{"compound": "VSi", "space_group": "Amm2", "system": "(010) surface, 7.5 Å film", "method": "revPBE", "density of states within about 0.2 eV of the Fermi level [states/eV per atom]": 0.698}